First-principles data

At the PBE0-D3(BJ)/SMD//B3LYP-D4 level, the wet-etch step in which aqueous H₃O⁺ breaks the Si-F bond of Si(SiH₃)₃-F (a model cluster for silicon previously etched with a halogen) by acid hydrolysis (6 extra explicit H2O, [etchant] = 1 M, direct route, no adduct) (remark: this method missed its lab check; the change with temperature is unreliable; probably too high, as the hydronium must stay beside the bond) shows a log10 of the Eyring rate per bond in s⁻¹ (80 °C, 1 mol/L of etchant) of 2.3 and a log10 of the Eyring rate per bond in s⁻¹ (160 °C, 1 mol/L of etchant) of 2.7.
According to PBE0-D3(BJ)/SMD//B3LYP-D4, F⁻-mediated splitting of Y(OH)₂(H₂O)-OY(OH)₂(H₂O) (Y₂O₃ model cluster) at its Y–O bond under aqueous conditions (explicit solvation by 3 further H2O, 1 mol dm⁻³ etchant, mechanism in which the metal first coordinates the new ligand) (remark: this method missed its lab check; the change with temperature is unreliable; rough, as its top isn't a saddle; the metal has fewer neighbors than in many solids, so may react far more easily than its film; the metal may hold too few waters; ωB97M-V's barriers on metals are below measured ones; forms with a further bridge, which can be much lower, were left out) has a log10 of the Eyring rate per bond in s⁻¹ (80 °C, 1 mol/L of etchant) of 8.7.
According to PBE0-D3(BJ)/SMD//B3LYP-D4, the aqueous oxidation of the Si-Ge bond of Si(GeH3)(OH)2-GeH3 (a cluster model of SiGe) by H2O2 (no further explicit waters, etchant at 1 mol/L, one-step oxidation) (remark: this method missed its lab check; the change with temperature is unreliable; ωB97M-V's barriers for Ge and SiGe are far above those from measured etch rates) has a log10 of the Eyring rate per bond in s⁻¹ (80 °C, 1 mol/L of etchant) of -4.8.
According to LC-ωPBE-D3(BJ)/SMD//B3LYP-D4, the aqueous reaction of water with SiF₃-N(SiH₃)₂ (a model cluster for silicon nitride) that breaks the Si–N bond with the help of H₂PO₄⁻ (3 additional explicit H₂O, etchant at 1 mol L⁻¹, associative reaction path) (remark: this method missed its lab check; the change with temperature is unreliable; another of the molecules may react from a side branch more easily; another path, with a much lower barrier, may be taken instead; ωB97M-V's Si-N barriers are far below those from measured etch rates) has a log10 of the Eyring rate per bond in s⁻¹ (80 °C, 1 mol/L of etchant) of 6.0.
At the PBE0-D3(BJ)/SMD//B3LYP-D4 level, the oxidation of the Si–H bond in SiH₃-H by H₂SO₅ in aqueous solution (one-step oxidation mechanism, with 3 additional explicit waters, etchant as a preformed complex at 1 M) (remark: this method missed its lab check; the change with temperature is unreliable; B3LYP-D4 and ωB97M-V disagree, so the saddle may be misplaced) shows a log10 of the Eyring rate per bond in s⁻¹ (80 °C, 1 mol/L of preassociated etchant) of -6.3 and a log10 of the Eyring rate per bond in s⁻¹ (130 °C, 1 mol/L of preassociated etchant) of -4.7.
At the LC-ωPBE-D3(BJ)/SMD//B3LYP-D4 level, HF-induced splitting of SiF₃-OSiH₃ (SiO₂ model cluster) at its Si–O bond under aqueous conditions (4 additional explicit H₂O, etchant at 1 mol L⁻¹, associative reaction path) (remark: this method missed its lab check; the change with temperature is unreliable) shows a log10 of the Eyring rate per bond in s⁻¹ (80 °C, 1 mol/L of etchant) of 7.5.
At the r²SCAN-D4/SMD//B3LYP-D4 level, acid-hydrolytic Ge-H bond rupture in the GeH₂(SiH₃)-H cluster of SiGe with H₃O⁺ in water (3 extra explicit H2O, [etchant] = 1 M, direct route, no adduct) (remark: this method missed its lab check; the change with temperature is unreliable; ωB97M-V's barriers for Ge and SiGe are far above those from measured etch rates) shows a log10 of the Eyring rate per bond in s⁻¹ (80 °C, 1 mol/L of etchant) of -8.6 and a log10 of the Eyring rate per bond in s⁻¹ (160 °C, 1 mol/L of etchant) of -6.2.
According to LC-ωPBE-D3(BJ)/SMD//B3LYP-D4, the aqueous cleavage of the Si-Si bond of SiH(OH)-Si on an edge of a ten-atom cage cut from silicon and capped with H, as on a (100) face (a cluster model of silicon) by acid hydrolysis with H3O⁺ (3 extra explicit H2O, [etchant] = 1 M, direct route, no adduct) (remark: this method missed its lab check; the change with temperature is unreliable; probably too high, as the hydronium must stay beside the bond) has a log10 of the Eyring rate per bond in s⁻¹ (80 °C, 1 mol/L of etchant) of -11.5 and a log10 of the Eyring rate per bond in s⁻¹ (160 °C, 1 mol/L of etchant) of -9.1.
At the PBE0-D3(BJ)/SMD//B3LYP-D4 level, Sn–O bond cleavage in Sn(OH)₃-OSn(OH)₃ (a cluster model of SnO₂) by aqueous NH₂OH attacking through its O atom (explicit solvation by 3 further H2O, 1 mol dm⁻³ etchant, mechanism in which the metal first coordinates the new ligand) (remark: this method missed its lab check; the change with temperature is unreliable; the metal has fewer neighbors than in many solids, so may react far more easily than its film; the metal may hold too few waters; ωB97M-V's barriers on metals are below measured ones; forms with a further bridge, which can be much lower, were left out) shows a log10 of the Eyring rate per bond in s⁻¹ (80 °C, 1 mol/L of etchant) of 7.7.
At the LC-ωPBE-D3(BJ)/SMD//B3LYP-D4 level, the aqueous cleavage of the Ga-N bond of GaF2(H2O)-NHGa(OH)2(H2O) (a cluster model of GaN) by acid hydrolysis with H3O⁺ (3 further explicit waters, etchant at 1 mol/L, hydrolysis) (remark: this method missed its lab check; the change with temperature is unreliable; the metal has fewer neighbors than in many solids, so may react far more easily than its film; the metal may hold too few waters; ωB97M-V's barriers on metals are below measured ones; forms with a further bridge, which can be much lower, were left out) shows a log10 of the Eyring rate per bond in s⁻¹ (80 °C, 1 mol/L of etchant) of 1.3 and a log10 of the Eyring rate per bond in s⁻¹ (160 °C, 1 mol/L of etchant) of 1.5.
According to r²SCAN-D4/SMD//B3LYP-D4, the cleavage by OH⁻ of the Si–N bond of Si(SiH₃)₃–NHSiH₃, a silicon-rich silicon nitride cluster, in aqueous medium (3 additional explicit H₂O, etchant at 1 mol L⁻¹, associative reaction path) (remark: this method missed its lab check; the change with temperature is unreliable; ωB97M-V's Si-N barriers are far below those from measured etch rates) has a log10 of the Eyring rate per bond in s⁻¹ (80 °C, 1 mol/L of etchant) of 2.7.
According to LC-ωPBE-D3(BJ)/SMD//B3LYP-D4, HCl-induced splitting of AlCl₂(H₂O)-NH₂ (AlN model cluster) at its Al–N bond under aqueous conditions (explicit solvation by 3 extra waters, 1 molar etchant in preassociated form, bond from metal to entering group formed first) (remark: this method missed its lab check; the change with temperature is unreliable; the metal has fewer neighbors than in many solids, so may react far more easily than its film; the metal may hold too few waters; ωB97M-V's barriers on metals are below measured ones) has a log10 of the Eyring rate per bond in s⁻¹ (80 °C, 1 mol/L of preassociated etchant) of 0.3.
According to LC-ωPBE-D3(BJ)/SMD//B3LYP-D4, the aqueous cleavage of the Si-O bond of Si(OH)2F-OSiH3 (a cluster model of SiO2) by F⁻ (no further explicit waters, etchant at 1 mol/L, associative path) (remark: this method missed its lab check; the change with temperature is unreliable; with so few waters the barrier may be far off) has a log10 of the Eyring rate per bond in s⁻¹ (80 °C, 1 mol/L of etchant) of 1.8.
At the DLPNO-CCSD(T)/CBS//B3LYP-D4 plus ωB97M-V/SMD solvation level, the aqueous cleavage of the Si-O bond of SiH(SiH3)2-OH (a cluster model of silicon) by OH⁻ (3 additional explicit H₂O, etchant at 1 mol L⁻¹, associative reaction path) (remark: this method missed its lab check; the change with temperature is unreliable) shows a log10 of the Eyring rate per bond in s⁻¹ (80 °C, 1 mol/L of etchant) of 4.2.
According to r²SCAN-D4/SMD//B3LYP-D4, neutral hydrolysis of the Zr–N bond of ZrF₃-NH₂ (a model cluster for the oxidized zirconium nitride surface) in water (hydrolytic cleavage in neat water with 3 additional explicit waters) (remark: this method missed its lab check; the change with temperature is unreliable; the metal has fewer neighbors than in many solids, so may react far more easily than its film; the metal may hold too few waters; ωB97M-V's barriers on metals are below measured ones) has a log10 of the Eyring rate per bond in s⁻¹ (80 °C, in pure water) of 5.8 and a log10 of the Eyring rate per bond in s⁻¹ (160 °C, in pure water) of 7.0.
At the LC-ωPBE-D3(BJ)/SMD//B3LYP-D4 level, the aqueous-phase Ge–Ge cleavage reaction of Ge(GeH₃)(OH)₂-GeH₃ (a cluster model for Ge) with F⁻ (microsolvated with 1 extra H2O, 1 mol·L⁻¹ etchant, associative (via adduct)) (remark: this method missed its lab check; the change with temperature is unreliable; with so few waters the barrier may be far off; ωB97M-V's barriers for Ge and SiGe are far above those from measured etch rates) shows a log10 of the Eyring rate per bond in s⁻¹ (80 °C, 1 mol/L of etchant) of -1.9.
At the LC-ωPBE-D3(BJ)/SMD//B3LYP-D4 level, the cleavage of the Ge–Ge bond in Ge(GeH₃)(OH)₂-GeH₃ (Ge cluster model) by HF in aqueous solution (6 additional explicit H₂O, etchant at 1 mol L⁻¹, associative reaction path) (remark: this method missed its lab check; the change with temperature is unreliable; ωB97M-V's barriers for Ge and SiGe are far above those from measured etch rates) shows a log10 of the Eyring rate per bond in s⁻¹ (80 °C, 1 mol/L of etchant) of -10.6.
According to ωB97M-V/C-PCM//B3LYP-D4, HF₂⁻-mediated Ge–O bond cleavage in Ge(GeH₃)(OH)₂–OGeH₃ in water, a cluster model of germanium's native oxide (3 additional explicit H₂O, etchant at 1 mol L⁻¹, associative reaction path) (remark: this method missed its lab check; the change with temperature is unreliable) has a log10 of the Eyring rate per bond in s⁻¹ (80 °C, 1 mol/L of etchant) of 5.0.
According to ωB97M-V/C-PCM//B3LYP-D4, acid hydrolysis of the Ga–O bond in the Ga₂O₃ cluster model GaF₂(H₂O)-OGa(OH)₂(H₂O) by aqueous H₃O⁺ (3 additional explicit water molecules, 1 M etchant, hydrolysis) (remark: this method missed its lab check; the change with temperature is unreliable; the metal has fewer neighbors than in many solids, so may react far more easily than its film; the metal may hold too few waters; ωB97M-V's barriers on metals are below measured ones; forms with a further bridge, which can be much lower, were left out) has a log10 of the Eyring rate per bond in s⁻¹ (80 °C, 1 mol/L of etchant) of 4.1 and a log10 of the Eyring rate per bond in s⁻¹ (160 °C, 1 mol/L of etchant) of 5.5.
At the r²SCAN-D4/SMD//B3LYP-D4 level, the cleavage of the Mo–O bond by aqueous HF₂⁻ in the MoO₂(OH)-OMoO₂OH cluster model of MoO₃ (explicit solvation by 4 further H2O, 1 mol dm⁻³ etchant, mechanism in which the metal first coordinates the new ligand) (remark: this method missed its lab check; the change with temperature is unreliable; the metal has fewer neighbors than in many solids, so may react far more easily than its film; the metal may hold too few waters; ωB97M-V's barriers on metals are below measured ones; forms with a further bridge, which can be much lower, were left out) shows a log10 of the Eyring rate per bond in s⁻¹ (80 °C, 1 mol/L of etchant) of 8.7.
At the LC-ωPBE-D3(BJ)/SMD//B3LYP-D4 level, F⁻-mediated splitting of Si(OSiH₃)₂F-OSiH₃ (SiO₂ model cluster) at its Si–O bond under aqueous conditions (3 additional explicit H₂O, etchant at 1 mol L⁻¹, associative reaction path) (remark: this method missed its lab check; the change with temperature is unreliable; rough, as its top isn't a saddle) shows a log10 of the Eyring rate per bond in s⁻¹ (80 °C, 1 mol/L of etchant) of -1.2.
According to LC-ωPBE-D3(BJ)/SMD//B3LYP-D4, H₃PO₄-induced splitting of GaF₂(H₂O)-NHGa(OH)₂(H₂O) (GaN model cluster) at its Ga–N bond under aqueous conditions (explicit solvation by 3 further H2O, 1 mol dm⁻³ etchant, mechanism in which the metal first coordinates the new ligand) (remark: this method missed its lab check; the change with temperature is unreliable; the metal has fewer neighbors than in many solids, so may react far more easily than its film; the metal may hold too few waters; ωB97M-V's barriers on metals are below measured ones; forms with a further bridge, which can be much lower, were left out) has a log10 of the Eyring rate per bond in s⁻¹ (80 °C, 1 mol/L of etchant) of 2.5 and a log10 of the Eyring rate per bond in s⁻¹ (160 °C, 1 mol/L of etchant) of 4.4.
At the LC-ωPBE-D3(BJ)/SMD//B3LYP-D4 level, the aqueous cleavage of the Si-O bond of Si(OH)3-OH by acetic acid (3 additional explicit H₂O, etchant at 1 mol L⁻¹, associative reaction path) (remark: this method missed its lab check; rough, as its top isn't a saddle) shows a log10 of the Eyring rate per bond in s⁻¹ (25 °C, 1 mol/L of etchant) of 0.8.
At the r²SCAN-D4/SMD//B3LYP-D4 level, the aqueous cleavage of the Si-H bond of SiH2(CH3)-H (a cluster model of hydrogen-rich SiC or SiCO) by water (neat H₂O, direct path not via an adduct, 3 added explicit H₂O) (remark: this method missed its lab check; the change with temperature is unreliable) shows a log10 of the Eyring rate per bond in s⁻¹ (80 °C, in pure water) of -5.9 and a log10 of the Eyring rate per bond in s⁻¹ (160 °C, in pure water) of -3.9.
According to PBE0-D3(BJ)/SMD//B3LYP-D4, aqueous etching of the B–O linkage of the cluster B(OH)F-OSi(OH)₃, modelling borosilicate glass, by HF in combination with HCl (explicit solvation by 3 extra waters, 1 molar etchant in preassociated form, associative channel) (remark: this method missed its lab check; the change with temperature is unreliable; rough, as its top isn't a saddle) has a log10 of the Eyring rate per bond in s⁻¹ (80 °C, 1 mol/L of preassociated etchant) of 6.5.
According to LC-ωPBE-D3(BJ)/SMD//B3LYP-D4, the Ge-O bond-breaking reaction in aqueous etching of Ge silicate by the F⁻ ion (cluster model GeF₃-OSi(OH)₃) (3 additional explicit H₂O, etchant at 1 mol L⁻¹, associative reaction path) (remark: this method missed its lab check; the change with temperature is unreliable) has a log10 of the Eyring rate per bond in s⁻¹ (80 °C, 1 mol/L of etchant) of 7.2.
At the DLPNO-CCSD(T)/CBS//B3LYP-D4 plus ωB97M-V/SMD solvation level, the aqueous cleavage of the Si-C bond of Si(OH)2F-CH3 (a cluster model of a low-k organosilicate) by two HF (3 further explicit waters, etchant at 1 mol/L, its parts already together, associative path) (remark: this method missed its lab check; the change with temperature is unreliable; B3LYP-D4 and ωB97M-V disagree, so the saddle may be misplaced) shows a log10 of the Eyring rate per bond in s⁻¹ (80 °C, 1 mol/L of preassociated etchant) of -10.1.
According to PBE0-D3(BJ)/SMD//B3LYP-D4, the cleavage of the Sn–O bond by aqueous HF₂⁻ in the Sn(OH)₃-OSn(OH)₃ cluster model of SnO₂ (explicit solvation by 6 further H2O, 1 mol dm⁻³ etchant, mechanism in which the metal first coordinates the new ligand) (remark: this method missed its lab check; the change with temperature is unreliable; the metal has fewer neighbors than in many solids, so may react far more easily than its film; the metal may hold too few waters; ωB97M-V's barriers on metals are below measured ones; forms with a further bridge, which can be much lower, were left out) has a log10 of the Eyring rate per bond in s⁻¹ (80 °C, 1 mol/L of etchant) of 4.7.
According to LC-ωPBE-D3(BJ)/SMD//B3LYP-D4, the aqueous cleavage of the Si-O bond of Si(OH)3-OH by F⁻ (no further explicit waters, etchant at 1 mol/L, associative path) (remark: this method missed its lab check; the change with temperature is unreliable; with so few waters the barrier may be far off) has a log10 of the Eyring rate per bond in s⁻¹ (80 °C, 1 mol/L of etchant) of 3.3.
According to r²SCAN-D4/SMD//B3LYP-D4, the aqueous cleavage of the Si-C bond of SiF3-CH2F (a cluster model of a low-k film, as made or after a plasma) by OH⁻ (3 further explicit waters, etchant at 1 mol/L, associative path) (remark: this method missed its lab check; the change with temperature is unreliable) has a log10 of the Eyring rate per bond in s⁻¹ (80 °C, 1 mol/L of etchant) of -5.6.
At the PBE0-D3(BJ)/SMD//B3LYP-D4 level, the aqueous cleavage of the Si-Si bond of SiH2(SiH3)-SiH3 (a cluster model of silicon) by HF2⁻ (1 further explicit water, etchant at 1 mol/L, associative path) (remark: this method missed its lab check; the change with temperature is unreliable; with so few waters the barrier may be far off) shows a log10 of the Eyring rate per bond in s⁻¹ (80 °C, 1 mol/L of etchant) of -5.4.
According to ωB97M-V/C-PCM//B3LYP-D4, the aqueous cleavage of the Si-N bond of Si(OSiH3)2(NH2)-NHSiH3 (a cluster model of silicon oxynitride) by HF with H3PO4 (3 further explicit waters, etchant at 1 mol/L, its parts already together, associative path) (remark: this method missed its lab check; the change with temperature is unreliable; probably overstates the barrier, as another protonated group would leave first; ωB97M-V's Si-N barriers are far below those from measured etch rates) has a log10 of the Eyring rate per bond in s⁻¹ (80 °C, 1 mol/L of preassociated etchant) of 1.9 and a log10 of the Eyring rate per bond in s⁻¹ (160 °C, 1 mol/L of preassociated etchant) of 4.2.